Simulation summary

We ran DD-r2SCANH on rock-salt MgS [Fm-3m] and found that its DD-r²SCANH E_g(min. direct) − E_g(fundamental) is 1.17 eV.
When the (111) facet of C15 ScCo2 is calculated with r²SCAN, the specific surface energy is 2.01 J/m2.
We ran G0W0 with spin-orbit coupling on MgZn2In4Al3SnSbN12 [P1] and found that its calculated VBM–CBM gap is 1.96 eV.
When ZrFeSi [Pnma] is calculated with GGA-PBEsol, the bulk modulus B_0 is 185 GPa.
When the (10-10) facet of Nb3ReOs [R-3m] is calculated with r²SCAN, the specific surface energy is 3.06 J/m2.
We ran r²SCAN on La2ZnO4 [I4/mmm] and found that its total magnetic moment per atom is 0.00 μB/atom.
When Sc2GeTe [P4/nmm] is calculated with r²SCAN, the G is 32 GPa and the E is 82 GPa.
We ran an optimally tuned hybrid (PBE-based) on ordered Zn2Be3Ge1.5Si3.5N10 [Pm] and found that its tuned percentage of short-range HF exchange is 25.9 % and its ⟨r²⟩ − ⟨r⟩² of the Wannier function used for tuning is 1.25 Å².
We ran r2SCAN+rVV10 on wurtzite AlN [P63mc] and found that its total magnetic moment per atom is 0.00 μB/atom.
We ran r²SCAN on the (11-20) facet of MnAuS2 [P-6m2] and found that its specific surface energy is 0.31 J/m2.
When the (011) facet of AgPbRu2O7 [Imma] is calculated with r²SCAN, the specific surface energy is 1.09 J/m2.
We ran r²SCAN on the (11-20) facet of SrLaPTe [R3m] (remark: on (11−20)) and found that its r2SCAN E_act for surface dissociation of H2 (gas-phase initial state) is 0 eV.
We ran r²SCAN on B11C12N9 [P-6m2] and found that its calculated VBM–CBM gap is 1.07 eV.
We ran HSE on Cd2RuCl6 [R-3] and found that its calculated E_g^dir is 3.33 eV.
We ran r²SCAN on AlSbO4 (aluminium antimonate) [P2/c] and found that its G is 130 GPa and its E is 327 GPa.
We ran r²SCAN on Al(SO4)F [P-1] and found that its E_f is -2.38 eV/atom.